First-principles data

HSE06 run on SrAs₂O₆ (space group P6₃/mcm) finished: calculated bandgap energy = 5.57 eV
HSE06+D3 run on Te₂SeO₇ (space group Pmn2₁) finished: calculated bandgap energy = 4.60 eV